## chlorinated monoclinic HfO2(-111), with 2.3 terminal Cl and 6.9 bridging Cl per nm², recoil ejection of Cl from the surface, kick along the outward normal to the Cl atom, which has 1 Cl-Hf bond to the surface and is outermost, 1.31 nm² cell at 0 K
r²SCAN+rVV10 on r²SCAN geometries results
remark: not checked against measurements
neutral Cl removal energy at frozen geometry: 5.44 eV

## amorphous HfSiO4, reaction Hf-O + HCl → Hf-Cl + H-O of one molecule with one Hf-O bond, at one 2.24 Å bond picked as typical, with the attacked Hf bonded to 6 O, and the leaving O to 1 Si and 2 Hf at angles of 104° and 127° to the bond
r²SCAN+rVV10 results
remark: a learned potential made the glass; the molecule splits at another bond first; the attacked bond doesn't fully break
calculated E_g (supercell, Γ, product state): 4.75 eV

## ligand exchange [SnF(H2O)5]³⁺ + F⁻ → [SnF2(H2O)4]²⁺ + H2O in water
r²SCAN-D4/SMD//B3LYP-D4 with no outer waters results
remark: the same calculation in ωB97M-V/SMD missed its lab check; the method's mean absolute error on like measurements is 8.8 log units
log K for binding at 25 °C: 30.6

## gas-phase dissociative ionization e⁻ + InH2(SMe) → InH(SMe) + H⁺ + 2 e⁻
B2GP-PLYP-D3(BJ)//ωB97X-D3(BJ) results
remark: not checked against measurements
thermochemical threshold at 0 K: 16.45 eV